Computed values

Crystal & Symmetry & Case & Functional & ⟨ε⊥⟩ [%] \\
\hline
Cr3TaCN3 & P3m1, trigonal & uniaxially strained by -0.8% along [0001] & PBEsol & 0.202 \\